{"formula": "rock-salt BaO", "sg": "Fm-3m", "experiment": "density = 5.992 g/cm³ (cubic, single crystal, 298 K), a = 5.54 Å (NaCl type)", "xc": "DFT (r2SCAN)", "density ρ [g/cm^3]": 5.850, "mean NN distance [Å]": 2.792, "cell length a [Å]": 5.584, "average of the 6 shortest interatomic distances from the O site [Å]": 2.792}
{"formula": "HfMo2C2Si", "sg": "P3m1", "xc": "DFT (PBE)", "density ρ [g/cm^3]": 8.943, "mean NN distance [Å]": 2.249, "cell length a [Å]": 3.150, "unit-cell parameter c [Å]": 9.130, "average distance from the Mo site to the atoms in its nearest-neighbour shell [Å]": 2.177}